DFT results

compound	symmetry	case	functional	remark	600 K Seebeck coefficient when doped to 1e+18 carriers per cubic centimeter [uV/K]	600 K Seebeck coefficient when doped to 1e+19 carriers per cubic centimeter [uV/K]	600 K Seebeck coefficient when doped to 1e+20 carriers per cubic centimeter [uV/K]	600 K Seebeck coefficient when doped to 1e+21 carriers per cubic centimeter [uV/K]
Na₂PdSe₂	Cmc2₁, No. 36	holes	HSE06 + spin-orbit coupling	-	666	468	275	109
ordered Ba₀.₅Sr₀.₅Ga₂O₄	Imm2, No. 44	holes	HSE06 + spin-orbit coupling	-	827	629	431	239
AgGeNbO₅	C2/c, No. 15	electrons	r2SCAN + spin-orbit coupling	-	-661	-463	-274	-121
Ta₂PtSe₇	C2/m, No. 12	electrons	r2SCAN + spin-orbit coupling	The undoped crystal's own electrons and holes change the coefficient by 10 μV/K or more up to 10²⁰ per cm³ at 300 K, up to 10²¹ at 600 K and up to 10²¹ at 900 K, and the second set's often at heavier doping and lower temperature too. Those values hang on the overlap, and on giving electrons and holes the same relaxation time. r2SCAN can close a real gap. HSE06 gives these bands no gap	-11	-11	-11	-39